DFT results

Crystal  System  Functional  Remark  Result
gallium-doped Hf₀.₅Zr₀.₅O₂, antipolar orthorhombic phase (Pbca), 12.5% of cation sites doped, 3.12% of oxygen sites vacant as compensation  clamped to the polar phase's (001) plane at +2% biaxial strain, in its own lowest orientation, one quasi-random Hf14Zr14Ga4O62 cell  LDA  not checked against measurements; the polar phase is strongly distorted  energy referenced to the polar Pca21 film 22.6 meV per formula unit
reaction Cu(Me-amd)* → Cu* + Me-amd* on Al-terminated θ-CuAl2(001) precovered with 15.7 Al per nm²  1.46 nm² cell, Me-amd: N,N'-dimethylacetamidinate  harmonic transition-state theory on optB88-vdW//rev-vdW-DF2  the same calculation in rev-vdW-DF2 missed its lab check on clean surfaces' barriers; the surface itself rearranges; an adsorbed state may be short-lived; may be too fast, as any rise to the separated fragments isn't counted  log10 of the forward rate coefficient in s⁻¹ at 200 °C 8.3; log10 of the forward rate coefficient in s⁻¹ at 300 °C 9.1; log10 of the forward rate coefficient in s⁻¹ at 400 °C 9.6